First-principles data

Compound	Space group	System	Method	Remark	Result
ThGd	Pm-3m	-	SevenNet-0 (machine-learned potential)	not the ground state; without LO-TO splitting	top zone-centre optical mode 52 1/cm
TiSnS2Se2	-	ultrathin sheet, on the lattice of HfSnS2Se2	rev-vdW-DF2	-	N(E) within ~0.2 eV of EF 0.378 states/eV per atom
La2ScAlO6	P4/mcc	-	SevenNet-l3i5 (machine-learned potential)	-	atomic volume 12.3 Å3/atom
KYHf2O6	P4/mmm	-	DFT (PBE)	-	computed band-gap energy 3.12 eV